## protactinium pentachloride (No. 15)
r2SCAN+rVV10 shifted to the HSE06 gap results
onset of direct absorption at 1 per μm: 3.91 eV
calculated onset above band gap: 0.08 eV
onset of direct absorption at 10 per μm: 3.99 eV
direct absorption at 589 nm: 0.00 per μm
efficiency of an ideal solar cell 0.5 μm thick by direct absorption: 0.1 %

## C15H9F3O2 (No. 4)
r2SCAN+rVV10 shifted to the HSE06 gap results
onset of direct absorption at 1 per μm: 4.07 eV
calculated onset above band gap: 0.04 eV
onset of direct absorption at 10 per μm: 4.09 eV
direct absorption at 589 nm: 0.00 per μm
efficiency of an ideal solar cell 0.5 μm thick by direct absorption: 0.0 %